Q: What does RPBE give for ScTaInC (P-3m1) (P3m1 ordering, 0% unlike pairs) (remark: doubtful: it includes the strain energy of another functional's geometry)?
A: The relative energy vs. the P-6m2 ordering with 33% heteroatomic pairs is 74.44 meV atom⁻¹.

Task: estimate the PBE+D3(BJ) result for ordered AlSe0.5S0.5 (P3m1) (P3m1 ordering, 0% unlike pairs).
Answer: relative energy vs. the P-6m2 ordering with 33% heteroatomic pairs -0.143 meV atom⁻¹

Q: What does PBE+D3(BJ) give for ordered GaSe0.5S0.5 (P-6m2) (P-6m2 ordering, 0% unlike pairs)?
A: The relative energy vs. the P-6m2 ordering with 33% heteroatomic pairs is -0.498 meV atom⁻¹.

Q: What does MACE-MPA-0+D3(BJ) (machine-learned potential) give for In2SeS (P3m1) (P3m1 order with 33% unlike pairs)?
A: The relative energy vs. the P-6m2 ordering with 33% heteroatomic pairs is 2.710 meV atom⁻¹.